Calculated properties

With RPBE//rev-vdW-DF2, we obtain for the elementary step MoOCl₄* → MoCl₄* + O* on Cl-covered Mo(110) with 5.3 preadsorbed Cl atoms per nm² (cell cross-section 1.12 nm^2) (remark: the saddle has no imaginary mode on a rigid slab; the layer rearranges into a higher form than its reference, and a lower one may exist; the barrier may be too low, as DFT didn't follow the whole path) an energy of the transition state relative to the gas-phase reactant of -1.40 eV and an energy of the transition state less that on the clean surface, both relative to the gas of 2.36 eV.

With RPBE//rev-vdW-DF2, we obtain for the reaction Ru(cymene)(chd)* → Ru(cyclo[C(CH(CH3)2)CHCHC(CH2)CHCH])(chd)* + H* on Ru(0001) precovered with 5.7 NH per nm² (1.59 nm² cell, chd: 1,3-cyclohexadiene, cymene: p-cymene) (remark: any barrier to entering the layer is left out) an energy of the transition state relative to the gas-phase reactant of 2.33 eV.